Calculated properties

crystal  system  theory  remark  Si-N distance at the transition state (a bond that the reaction breaks) [Å]  lower bound on the transition state's imaginary frequency [cm-1]
bare Pt(111) surface  reaction SiMe3(NMe2) → SiMe3* + NMe2* (dissociative adsorption), 1.07 nm² slab cell  r²SCAN+rVV10  its electronic state is in doubt  2.23  88
0.25 ML O(hcp)/Ru(0001) in the (2×2) phase  reaction SiMe3(NMe2) → SiMe3* + NMe2* (dissociative adsorption), 1.01 nm² slab cell  r²SCAN+rVV10  -  2.28  66